Computed values

the first transition state in the aqueous oxidation of the Si-Si bond of Si(OH)F-Si on an edge of a ten-atom cage cut from silicon and capped with H, as on a (100) face (a cluster model of silicon) by H2O2, 3 further explicit waters, etchant at 1 mol/L, multistep oxidation; at this point: Si-O forms and H transfer / ωB97M-V/SMD//B3LYP-D4 / Wiberg bond index (WBI) for the Si-Si bond to the departing group 0.89 / intrinsic atomic orbital (IAO) charge on the Si center 1.15 e / IAO partial charge of the leaving silicon atom -0.03 e / Wiberg bond order of the Si–O bond being formed 0.36
amorphous Al2O3 with 7.2 F atoms/nm², surface Al atom (bonded to F and 3 O, and to 2 F of the adsorbate; 3.4 Å below the adsorbate-free surface's top heavy atom) beside intact adsorbed WF6, adsorbed at a surface density of 0.90 × 10¹⁴ per cm² / PBEsol ΔSCF on r2SCAN+rVV10 geometries (remark: its lab check passed, but had no case like this; one small patch, and a learned potential made the glass; the surface is metastable, as it has a lower form; its calibration, in a metal, may not carry over; a bond of the surface opens) / Al 2p3/2 core ionization energy (relative to the vacuum level of the surface with no adsorbate, calibrated using one experimental peak) 81.20 eV
bare W(110), reaction [C8H20NSi]* + Hf(NMe2)4 → NMe2* + [C8H20NSi]Hf(NMe2)3* (Hf(NMe2)4 = tetrakis(dimethylamido)hafnium) at a full inhibitor layer of butyl(dimethylamino)dimethylsilane (bound by SiMe2(nBu)(NMe2) → SiC8H20N* + ½ H2; 2.0 per nm²), less one molecule per cell,, 1.48 nm² cell / r2SCAN+rVV10 (remark: an unconfirmed saddle) / shorter active Hf-N distance in the transition state 2.42 Å / larger reactive Hf-N separation at the transition state 2.87 Å / d(N–W) of the reacting pair at the TS 2.36 Å
ordered Hf0.5Zr0.5O2 [Pc], Ca at an interstitial site, alloy with ordered site occupancies, in the most stable geometry found along its diffusion pathway / r2SCAN (remark: depends on the cell's size; a rival form or path lies close; not checked against measurements) / ΔV_rel (q = +2, EF = EV) 20.2 Å^3 / defect relaxation volume in charge state +2 at EF = E_CBM 24.4 Å^3
As–Ru pair (neutral atoms, isolated), state: lowest found, energy reference: free atoms / scalar-relativistic Hartree-Fock (remark: not checked against measurements) / interatomic potential at 0.7 Å 671.7 eV / interatomic potential at 0.8 Å 412.9 eV / interatomic potential at 0.9 Å 261.7 eV / interatomic potential at 1 Å 167.7 eV / interatomic potential at 1.1 Å 108.1 eV / interatomic potential at 1.2 Å 68.77 eV
amorphous HfO2 with a starting OH coverage of 6.7 nm⁻² and an adsorbed HF loading of 5.0 nm⁻², simulation cell with a 1.20 nm² cross-section parallel to the surface / RPBE//r2SCAN+rVV10 (remark: a rebuilt layer, which a real surface needn't reach; one patch of a glass that a learned potential made) / shift of the vacuum level from the unmodified surface, relative to the potential deep in the slab 0.57 eV
surface reaction CH3CH(CH3)NH2_ads → CH3CH(CH3)NH_ads + H_ads on NiSi(111), Ni/Si termination / rev-vdW-DF2 (remark: not checked against measurements) / ΔEr (each adsorbed species calculated separately) -0.36 eV
H interstitial in amorphous In-Ga-Zn-O (In:Ga:Zn = 3:1:1), structure 6, 168 atoms per cell / HSE06 + transition-state theory with r2SCAN prefactors (remark: a learned potential made the glass; the activation energy is too high, to judge by measurements) / log10 D (cm²/s) at 100 °C, q = +1 -21.0 / log10 D (cm²/s) at 200 °C, q = +1 -16.9 / log10 D (cm²/s) at 300 °C, q = +1 -14.3 / log10 D (cm²/s) at 400 °C, q = +1 -12.5
aqueous-phase Si–N bond breaking by H3PO4 in silicon nitride modeled by the Si(NH2)3-NHSiF3 cluster, with 3 extra explicit water molecules and 1 M etchant, via an associative route / ωB97M-V/SMD//B3LYP-D4 (remark: this method missed its lab check; probably overstates the barrier, as another protonated group would leave first; ωB97M-V's Si-N barriers are far below those from measured etch rates) / ΔG‡ at 25 °C (maximum rise in G from the reactants or any prior on- or off-path minimum) 128.4 kJ/mol / log10 of the per-bond transition state theory rate in s⁻¹ at 25 °C in 1 M etchant -9.7 / log k2 (Eyring, per bond, k2 in M⁻¹ s⁻¹, 25 °C, infinite dilution) 8.9
Mo overlayer of adatoms on Si-terminated Mo3Si(110), 1.35 nm² of surface per periodic cell / rev-vdW-DF2 (remark: lies above a mixture of thinner and denser layers in rev-vdW-DF2) / surface work function at 14.8 adsorbates/nm² 4.41 eV / average QTAIM (Bader) charge per adsorbate at 14.8 nm⁻² 0.05 e
product adduct in the gas-phase ligand-exchange reaction of AlCl3 with Zn(C2H5)2 to give Al(C2H5)Cl2 and Zn(C2H5)Cl, S = 0 / PBE0-D3(BJ)//ωB97X-D3(BJ) (remark: not checked against measurements) / relative enthalpy at 298 K (vs. separated reactants) -142.5 kJ/mol
surface reaction SiBrI(a) → SiI(a) + Br(a) on the Si termination of hexagonal MoSi2(10-11) / rev-vdW-DF2 (remark: this method missed its lab check; the surface itself rearranges) / Ea from the adsorbed reactant 0.17 eV
reaction AlH3(N(CH3)3)* → AlH2(N(CH3)3)* + H* on Al-terminated θ-CuAl2(001) precovered with 2.2 acac per nm², 1.83 nm² cell, acac: acetylacetonate / harmonic transition-state theory on RPBE//rev-vdW-DF2 (remark: the layer has a lower arrangement that the search missed; the barrier may be too high, as the path starts above the reactants' lowest state; the layer rearranges into a higher form than its reference, and a lower one may exist; may be too fast, as any rise to the separated fragments isn't counted) / log10 of the probability of reaction per impinging gas molecule at 300 °C, provided the layer does not block it -15.2
Al(EtCp)(CH3) adsorbed on Al/Ir-terminated IrAl(110) / r2SCAN+rVV10//rev-vdW-DF2 (remark: the same calculation in rev-vdW-DF2 missed its lab check) / formation energy relative to Al(s), CH4(g) and H2(g) 4.80 eV
gas-phase reaction TaF5(NCMe) → TaF5 + MeCN, NCMe: acetonitrile / a collision-limit estimate on ωB97M(2)//PBE0-D3(BJ) (remark: not checked against measurements) / log₁₀ of the upper-bound high-pressure-limit rate coefficient in s⁻¹ at 200 °C 7.2 / log₁₀ of the upper-bound high-pressure-limit rate coefficient in s⁻¹ at 300 °C 9.0 / log₁₀ of the upper-bound high-pressure-limit rate coefficient in s⁻¹ at 400 °C 10.3
As–Zr pair (neutral atoms, isolated), collision: head-on, energy: CM frame, electronic state: lowest found / scalar-relativistic PBE0 (remark: not checked against measurements) / distance of closest approach r0 at E = 1 eV 1.830 Å / distance of closest approach r0 at E = 3 eV 1.761 Å / distance of closest approach r0 at E = 10 eV 1.610 Å / distance of closest approach r0 at E = 30 eV 1.391 Å / distance of closest approach r0 at E = 100 eV 1.110 Å / distance of closest approach r0 at E = 300 eV 0.853 Å
Ta(CH3)2(NH3)Cl2* dissociation to Ta(CH3)2(NH2)Cl2* + H* over ε-TaN(10-11) with N termination / harmonic transition-state theory on r2SCAN+rVV10//rev-vdW-DF2 (remark: the same calculation in rev-vdW-DF2 missed its lab check on barriers; further bonds break past the saddle) / log10(kf/s⁻¹) at 200 °C 4.0 / log10(kf/s⁻¹) at 300 °C 5.5 / log10(kf/s⁻¹) at 400 °C 6.6 / log10 of the reverse rate constant in s⁻¹ at 300 °C, per site at unit coverages -4.4
amorphous form of InGaZnO4, Zn atom (bonded to 4 O; 3.91 Å from the defect) at an O vacancy (charge +2; the missing O was bonded to 2 Ga and 1 Zn; nearest metals Zn at 1.8 Å, Ga at 2.2 Å, Ga at 2.3 Å, Zn at 2.9 Å and Zn at 3.4 Å) / r2SCAN (remark: such values missed their lab check; a learned potential made the glass) / nuclear quadrupole coupling constant C_Q of ⁶⁷Zn 21.0 MHz / quadrupolar asymmetry parameter ηQ 0.19
amorphous SiO2 with 4.1 OH per nm², tricarbonyl(1,3-cyclohexadiene)ruthenium adsorbed on a full inhibitor layer of butylphosphonic acid (bound by BuPO3H2 + OH* → PC4H10O3* + H2O; 3.4 per nm²), less one molecule per cell,, 1.45 nm² cell, gas at 10 Pa / transition-state theory on optB88-vdW//r2SCAN+rVV10 (remark: not checked against measurements; one patch of a glass that a learned potential made; the slab has a lower form; with estimated vibrations) / log10 of the equilibrium fractional coverage of the molecular (non-dissociated) precursor state at 250 °C, ignoring its reactions -4.3
gas-phase dissociative ionization e⁻ + GeMe(OH) → GeMe + OH⁺ + 2 e⁻ / PBE0-D3(BJ)//ωB97X-D3(BJ) (remark: not checked against measurements) / 0 K thermochemical threshold energy 17.23 eV
non-crystalline In-Ga oxide of metal composition In:Ga = 2:1, In atom (bonded to 5 O; to 4 O without the defect; 3.97 Å from the defect) at an O vacancy holding one H (charge +1; as H on metal; the missing O was bonded to 1 In and 2 Ga; nearest metals Ga at 2.1 Å, Ga at 2.5 Å, In at 3.1 Å, Ga at 3.2 Å and Ga at 3.6 Å) / r2SCAN (remark: such values missed their lab check, which had only other elements; a learned potential made the glass) / quadrupole coupling constant C_Q of ¹¹⁵In -339 MHz / quadrupolar asymmetry parameter ηQ 0.51
gaseous SiI2, name: diiodosilylene / ωB97M-V without VV10//ωB97X-D3(BJ) (remark: not checked against measurements) / average static electronic dipole polarizability 15.5 Å^3
amorphous Ga-Zn oxide (Ga:Zn = 2:1), metal atom (of those within 4 Å) whose 1s level changes most at an O vacancy (charge +2) / r2SCAN (remark: such values missed their lab check; a learned potential made the glass; some sites include a lasting rearrangement of the glass) / magnitude of the ⁶⁷Zn quadrupole coupling constant C_Q, averaged over 4 sites where the metal is Zn 30.4 MHz / lower end of the range of ⁶⁷Zn C_Q magnitudes across 4 sites occupied by zinc 24.3 MHz / maximum magnitude of the ⁶⁷Zn quadrupolar coupling constant C_Q over 4 sites where that atom is Zn 46.8 MHz / site-to-site variation in the absolute ⁶⁷Zn quadrupole coupling constant C_Q (1σ, 4 zinc sites) 10.9 MHz
non-crystalline Ga-Zn oxide of metal composition Ga:Zn = 5:1, Ga atom (bonded to 5 O at 1.88 to 2.01 Å) (the lower in coupling of 2 such), defect-free, melt-quenched sample 1 / r2SCAN (remark: such values missed their lab check; a learned potential made the glass) / nuclear quadrupole coupling constant C_Q of ⁷¹Ga -16.5 MHz / quadrupolar asymmetry parameter ηQ 0.84
zinc-blende aluminum arsenide, Al-site In, electrically neutral, 1x10^20 defects/cc / PBEsol (partly with r2SCAN force constants) + T-matrix and Boltzmann transport (remark: the same calculation in r2SCAN missed its lab check) / lattice thermal conductivity (T = 300 K, boundary mean free path Λb = 20 nm) 6.64 W/m·K / lattice thermal conductivity (T = 300 K, boundary mean free path Λb = 100 nm) 13.6 W/m·K / lattice thermal conductivity (T = 300 K, boundary mean free path Λb = 1000 nm) 23.0 W/m·K
single Fe atom on freestanding 1T-ZrS2 monolayer with two S vacancies at nearest sites on opposite faces / HSE06+rVV10 on r2SCAN+rVV10 geometries (remark: not checked against measurements; the empty opening is metastable; assumes that the spin changes freely) / through-sheet diffusion barrier from where the atom lands 1.54 eV
Si(100)-(2×1):F with one F per dimer atom, etch step F2(g) → F (on a further Si and a further Si) + F (on the site's own Si), with the surface's Si-Si parted (the first reaction of F2 near the Si-Si back bond of (*Ge)(*Si)SiF2; once the site has reacted with 1 F2; Ge in place of one of the site's Si neighbours), computational cell spanning 1.18 nm² in the surface plane / r2SCAN+rVV10 / out-of-plane dipole change per cell with the reaction products still adsorbed (relative to the surface before reaction, positive outwards) -0.12 e Å
wurtzite-structure AlN with 25% of its cation sites occupied by Sc, (0001) thin film under +2% biaxial strain, one quasirandom Al36Sc12N48 supercell / PBEsol (remark: not checked against measurements) / c-axis longitudinal speed of sound under open-circuit conditions 8.64 km s⁻¹
self-trapped holes (a peroxide at charge +2) in amorphous In-Ga-Zn oxide (In:Ga:Zn = 5:1:3), on atoms within a few Å of an O site at the top of the valence band, originally bonded to Zn at 1.89 Å, In at 2.07 Å, In at 2.24 Å, In at 2.24 Å / r2SCAN (remark: a learned potential made the glass; not checked against measurements, and a related check on crystals missed; one site in one model; the holes would rather be in the valence band) / charge-state transition level (2+/0) under the CBM 1.17 eV / charge-state transition level (2+/0) referenced to the VBM -0.30 eV
CH on Pt(111) / rev-vdW-DF2 / shortest C–Pt bond length between adsorbate and surface 1.99 Å / C–H bond length in the adsorbate 1.10 Å
Ruddlesden-Popper Ca3Ti2O7, (001) film at 0% biaxial strain, space group Cmc21 / r2SCAN+rVV10 (remark: not checked against measurements) / strain energy referenced to the fully relaxed, stress-free cell 1.7 meV per formula unit / mean biaxial stress (negative if compressive) 0.0 GPa
the reaction SiH3Cl* → SiH3* + Cl* on Si-terminated CoSi2(111) / rev-vdW-DF2 / Si–Cl distance in the transition state, breaking bond 2.31 Å / modulus of the imaginary harmonic frequency of the transition structure on a rigid slab 206 1/cm / net adsorbate charge at the transition state from Bader analysis -0.19 e / change in forward activation energy on including zero-point energy -0.03 eV